Computed values

Task: estimate the scalar-relativistic r2SCAN result for a free pair of neutral lithium and rhodium atoms (lowest electronic state found, head-on collision, by centre-of-mass energy) (remark: not checked against measurements).
Answer: distance of closest approach (at 1 eV) 1.536 Å, distance of closest approach (at 3 eV) 1.382 Å, distance of closest approach (at 10 eV) 1.143 Å, distance of closest approach (at 30 eV) 0.933 Å, distance of closest approach (at 100 eV) 0.697 Å and distance of closest approach (at 300 eV) 0.4975 Å

Q: What does scalar-relativistic MP2 give for a free pair of neutral aluminum and zirconium atoms (lowest electronic state found, head-on collision, by centre-of-mass energy) (remark: not checked against measurements)?
A: The distance of closest approach (at 1 eV) is 2.010 Å, the distance of closest approach (at 30 eV) is 1.305 Å, the distance of closest approach (at 100 eV) is 1.015 Å, the distance of closest approach (at 300 eV) is 0.736 Å, the distance of closest approach (at 1000 eV) is 0.508 Å and the distance of closest approach (at 3000 eV) is 0.3344 Å.

Task: estimate the scalar-relativistic PBE0 result for a free pair of neutral gallium and selenium atoms (lowest electronic state found, head-on collision, by centre-of-mass energy) (remark: not checked against measurements).
Answer: distance of closest approach (at 1 eV) 1.690 Å, distance of closest approach (at 3 eV) 1.624 Å, distance of closest approach (at 10 eV) 1.476 Å, distance of closest approach (at 30 eV) 1.274 Å, distance of closest approach (at 100 eV) 1.017 Å and distance of closest approach (at 300 eV) 0.803 Å

Q: What does scalar-relativistic ωB97M-V give for an isolated pair of neutral Tc and Pb atoms (lowest electronic state found, head-on collision, by centre-of-mass energy) (remark: not checked against measurements)?
A: The distance of closest approach (at 300 eV) is 0.996 Å, the distance of closest approach (at 1000 eV) is 0.748 Å and the distance of closest approach (at 3000 eV) is 0.547 Å.

Task: estimate the scalar-relativistic CCSD(T) result for an isolated pair of neutral H and K atoms (lowest electronic state found, head-on collision, by centre-of-mass energy) (remark: not checked against measurements).
Answer: distance of closest approach (at 1 eV) 1.419 Å, distance of closest approach (at 3 eV) 1.258 Å, distance of closest approach (at 10 eV) 0.960 Å, distance of closest approach (at 30 eV) 0.676 Å, distance of closest approach (at 100 eV) 0.443 Å and distance of closest approach (at 1000 eV) 0.1303 Å

Task: estimate the scalar-relativistic MP2 result for a free pair of neutral antimony and lanthanum atoms (lowest electronic state found, head-on collision, by centre-of-mass energy) (remark: not checked against measurements).
Answer: distance of closest approach (at 1 eV) 2.176 Å, distance of closest approach (at 3 eV) 2.088 Å, distance of closest approach (at 10 eV) 1.899 Å, distance of closest approach (at 30 eV) 1.639 Å, distance of closest approach (at 100 eV) 1.310 Å and distance of closest approach (at 300 eV) 1.018 Å

Q: What does scalar-relativistic r2SCAN give for an isolated pair of neutral Ar and Cd atoms (lowest electronic state found, head-on collision, by centre-of-mass energy) (remark: not checked against measurements)?
A: The distance of closest approach (at 1 eV) is 2.425 Å, the distance of closest approach (at 3 eV) is 2.064 Å, the distance of closest approach (at 10 eV) is 1.699 Å, the distance of closest approach (at 30 eV) is 1.392 Å, the distance of closest approach (at 100 eV) is 1.069 Å and the distance of closest approach (at 300 eV) is 0.817 Å.

Q: What does scalar-relativistic PBE0 give for a free pair of neutral iron and gold atoms (lowest electronic state found, head-on collision, by centre-of-mass energy) (remark: not checked against measurements)?
A: The distance of closest approach (at 1 eV) is 1.868 Å, the distance of closest approach (at 3 eV) is 1.773 Å, the distance of closest approach (at 10 eV) is 1.594 Å, the distance of closest approach (at 30 eV) is 1.371 Å, the distance of closest approach (at 100 eV) is 1.098 Å and the distance of closest approach (at 300 eV) is 0.868 Å.

Task: estimate the scalar-relativistic MP2 result for an isolated pair of neutral Rb and Ru atoms (lowest electronic state found, head-on collision, by centre-of-mass energy) (remark: not checked against measurements).
Answer: distance of closest approach (at 1 eV) 2.021 Å, distance of closest approach (at 3 eV) 1.823 Å, distance of closest approach (at 10 eV) 1.616 Å, distance of closest approach (at 30 eV) 1.400 Å, distance of closest approach (at 100 eV) 1.137 Å and distance of closest approach (at 300 eV) 0.904 Å

Task: estimate the scalar-relativistic ωB97M-V result for a free pair of neutral iodine and rhenium atoms (lowest electronic state found, head-on collision, by centre-of-mass energy) (remark: not checked against measurements; lacks spin-orbit coupling, which matters here).
Answer: distance of closest approach (at 1 eV) 2.060 Å, distance of closest approach (at 3 eV) 1.967 Å, distance of closest approach (at 10 eV) 1.789 Å, distance of closest approach (at 30 eV) 1.565 Å and distance of closest approach (at 100 eV) 1.277 Å

Q: What does scalar-relativistic Hartree-Fock give for an isolated pair of neutral B and Ar atoms (lowest electronic state found, head-on collision, by centre-of-mass energy) (remark: not checked against measurements)?
A: The distance of closest approach (at 1000 eV) is 0.2959 Å and the distance of closest approach (at 3000 eV) is 0.1672 Å.

Q: What does scalar-relativistic Hartree-Fock give for a free pair of neutral magnesium and indium atoms (lowest electronic state found, head-on collision, by centre-of-mass energy) (remark: not checked against measurements)?
A: The distance of closest approach (at 1 eV) is 2.396 Å, the distance of closest approach (at 3 eV) is 2.046 Å, the distance of closest approach (at 10 eV) is 1.635 Å, the distance of closest approach (at 30 eV) is 1.304 Å, the distance of closest approach (at 100 eV) is 1.012 Å and the distance of closest approach (at 300 eV) is 0.767 Å.

Task: estimate the scalar-relativistic Hartree-Fock result for an isolated pair of neutral I and Os atoms (lowest electronic state found, head-on collision, by centre-of-mass energy) (remark: not checked against measurements).
Answer: distance of closest approach (at 300 eV) 1.022 Å, distance of closest approach (at 1000 eV) 0.762 Å and distance of closest approach (at 3000 eV) 0.560 Å

Task: estimate the scalar-relativistic ωB97M-V result for a single gas-phase pair of neutral Ne atoms (lowest electronic state found, head-on collision, by centre-of-mass energy) (remark: the same calculation in r2SCAN missed its lab check on noble gases' repulsion below 80 eV).
Answer: distance of closest approach (at 1 eV) 1.784 Å, distance of closest approach (at 3 eV) 1.550 Å, distance of closest approach (at 10 eV) 1.289 Å, distance of closest approach (at 30 eV) 1.046 Å, distance of closest approach (at 100 eV) 0.689 Å and distance of closest approach (at 300 eV) 0.4825 Å

Q: What does scalar-relativistic Hartree-Fock give for an isolated pair of neutral Nb and Te atoms (lowest electronic state found, head-on collision, by centre-of-mass energy) (remark: not checked against measurements)?
A: The distance of closest approach (at 1 eV) is 2.128 Å, the distance of closest approach (at 3 eV) is 2.021 Å, the distance of closest approach (at 10 eV) is 1.819 Å, the distance of closest approach (at 30 eV) is 1.568 Å, the distance of closest approach (at 100 eV) is 1.251 Å and the distance of closest approach (at 300 eV) is 0.964 Å.

Task: estimate the scalar-relativistic LDA result for an isolated pair of neutral Ti and Re atoms (lowest electronic state found, head-on collision, by centre-of-mass energy) (remark: not checked against measurements; lacks spin-orbit coupling, which matters here).
Answer: distance of closest approach (at 1 eV) 1.486 Å, distance of closest approach (at 3 eV) 1.452 Å, distance of closest approach (at 10 eV) 1.367 Å, distance of closest approach (at 30 eV) 1.234 Å and distance of closest approach (at 100 eV) 1.035 Å